DFT results

| crystal | symmetry | case | theory | remark | result |
|---|---|---|---|---|---|
| Fe3Pt2Ni | C2/m | at 6 GPa | PBEsol+DMFT | - | maximum PM-phase persistent d-shell moment 2.345 μ_B; maximum instantaneous local moment of a d shell 2.664 μ_B |
| Hf2Au4Cd3 | P-3m1 | - | r2SCAN meta-GGA | - | formation enthalpy -0.33 eV per atom |
| Zr3AlP | Cmcm | - | r2SCAN meta-GGA | - | atomic volume 20.6 A^3/atom |
| Co5Pt2 | C2/m | - | PET-OMat-S (machine-learned potential) | without LO-TO splitting | highest Γ-point phonon frequency 229 cm⁻¹ |
| Mo2WGe2 | P4/mbm | - | SOGGA | - | DOS within ~0.2 eV of EF 0.764 states/eV per atom |
| Sr2RuAlO6 | Fm-3m | +2% (001) biaxial strain | HSE06 hybrid DFT | not the ground state | mass per unit volume 5.696 g/cm3; mean nearest-neighbor separation 2.080 angstrom; minimum distance from Al to its nearest neighbors 1.864 angstrom; maximum first-shell bond length around aluminum 1.962 angstrom; lattice strain Δd/d0 of the (001) planes -1.448 % |
| Fe2CoPd | I4/mmm | - | r2SCAN meta-GGA | doubtful: it includes the strain energy of another functional's geometry | formation enthalpy 0.00 eV per atom |
| CaCu2Zn3O6 | P31m | - | r2SCAN meta-GGA | - | mass per unit volume 5.116 g/cm3; mean nearest-neighbor separation 1.974 angstrom; cell parameter a 5.651 angstrom; lattice constant c 5.391 angstrom; average of the 4 shortest interatomic distances from the Ca site 2.256 angstrom |